Calculated properties

Rh(111) surface under thermal ALD of Rh with [RhCl(CO)2]2 and Si2H6 supplied in turn, doses: 10 Pa for 2 s then 100 Pa for 10 s, with 5 s purges | a mean-field microkinetic model on optB88-vdW//rev-vdW-DF2 (worse than guessing on published processes) (remark: this model missed its lab check; the model has no sink for the precursor's carbon, so any that stays limits growth; some by-products' volatility is assumed; unlimited, CVD-like growth from an endless supply of gas) | net growth per cycle (GPC) of Rh at 300 °C 55 atoms/nm² | net growth per cycle (GPC) of Rh at 400 °C 250 atoms/nm²